Compound  Symmetry  Functional  Remark  Effective mass of electrons [m₀]
C28H30O2S2  P-1  r2SCAN+D4  doubtful: the cell isn't fully relaxed  1.87